{"compound": "amorphous indium gallium zinc oxide with an atomic ratio of In:Ga:Zn = 10:1:1", "system": "In atom (bonded to 6 O; 3.51 Å from the defect) at an O vacancy holding two H (charge 0; as two H on metals; the missing O was bonded to 2 Ga and 1 Zn; nearest metals Ga at 1.6 Å, Ga at 2.1 Å, Zn at 2.1 Å, Ga at 3.2 Å and In at 3.5 Å)", "method": "HSE06 on r²SCAN geometries", "remark": "such values missed their lab check, which had only other elements; a learned potential made the glass; includes a lasting rearrangement of the glass", "indium-115 quadrupolar coupling C_Q [MHz]": 222}
{"compound": "[VOF(OH)3]²⁻ dissolved in water", "system": "distorted square pyramidal, doublet", "method": "B3LYP-D4/C-PCM with no outer waters", "highest ν_harm [cm^-1]": 3798}
{"compound": "rutile GeO2", "space_group": "P42/mnm", "system": "Al on Ge's site next to Ga on Ge's site, in its lowest form at each charge", "method": "DD-r²SCAN", "remark": "not checked against measurements", "relaxation volume of the defect with charge -1, electron chemical potential at the VBM [Å3]": 3.4, "trace of the relaxation volume tensor for q = -1, EF at the CBM [Å3]": -4.9}
{"compound": "TaAl3", "space_group": "I4/mmm", "system": "D022 structure, in shear on (001) along [110], other stresses relaxed", "method": "RPBE", "shear force per unit deformed area at 1.4% shear strain [GPa]": 1.39, "shear force per unit deformed area at 3.5% shear strain [GPa]": 3.46, "shear force per unit deformed area at 7% shear strain [GPa]": 6.78, "shear force per unit deformed area at 10.5% shear strain [GPa]": 9.81, "shear force per unit deformed area at 14% shear strain [GPa]": 12.4, "shear force per unit deformed area at 17.5% shear strain [GPa]": 13.9}
{"compound": "3C-CSi", "system": "Cr_Si defect, 3C polytype, charge +1, spin 1/2, about D2d symmetry, nucleus: C with 4 Si at 1.88 to 1.89 Å, 3.62 Å from the atom with the most spin, mean of 8 alike", "method": "r²SCAN on HSE06 geometries", "spin-up minus spin-down electron count in the atom's Voronoi cell [electrons]": -0.001}
{"compound": "m-HfO2", "system": "La_Hf-Cu_i pair, defect charge of 0", "method": "DFT (r2SCAN)", "remark": "such values missed their lab check", "initial-state chemical shift of the oxygen 1s binding energy, referenced to the perfect lattice, for the atom with the higher value of 2 distinct kinds lying 3.2 Å from the centre of the defect [eV]": 0.62, "initial-state ΔEB(O 1s), defective minus perfect crystal, for a single atom 3.4 Å from the defect centre (lower signed value of 2 site types there) [eV]": -0.18, "initial-state chemical shift of the oxygen 1s binding energy, referenced to the perfect lattice, for the atom with the higher value of 2 distinct kinds lying 3.4 Å from the centre of the defect [eV]": 0.07, "O 1s initial-state CLS (binding-energy scale, perfect-crystal reference) of one atom at a distance of 3.7 Å from the defect centre [eV]": 0.07, "O 1s initial-state CLS (binding-energy scale, perfect-crystal reference) of one atom at a distance of 3.8 Å from the defect centre [eV]": -0.20, "O 1s initial-state CLS (binding-energy scale, perfect-crystal reference) of one atom at a distance of 4.2 Å from the defect centre [eV]": -0.23}
{"compound": "amorphous In-Zn oxide (In:Zn = 1:5)", "system": "Zn atom (bonded to 4 O at 1.92 to 2.11 Å), defect-free, quenched sample 4", "method": "HSE06 on r²SCAN geometries", "remark": "such values missed their lab check; a learned potential made the glass; the sign means little, as η is near 1", "⁶⁷Zn NMR quadrupolar coupling parameter C_Q [MHz]": -21.0}
{"compound": "the reaction Rh(CH2CHCH2)* → Rh* + CH2CHCH2* on Rh(100)", "method": "harmonic transition-state theory on RPBE//rev-vdW-DF2", "remark": "an earlier saddle may be higher", "log10 k_fwd (s⁻¹) at 200 °C": 9.2, "log10 k_fwd (s⁻¹) at 300 °C": 9.8, "log10 k_fwd (s⁻¹) at 400 °C": 10.2, "log10 of the reverse reaction rate per site in s⁻¹ at unit coverages and 300 °C": 9.4}